| Compound | Space group | Case | Functional | Lattice constant a [Å] | Unit-cell parameter b [Å] | Length of lattice vector c [Å] | Mass density [g/cm3] | Mean nearest-neighbour (NN) spacing [Å] | Shortest W–neighbor distance in the first coordination shell [Å] |
|---|---|---|---|---|---|---|---|---|---|
| ordered W0.5Mo0.5 | No. 65 | (100) biaxial strain, ε = +2% | DFT (PBEsol) | 3.101 | 4.531 | 4.543 | 14.56 | 2.745 | 2.745 |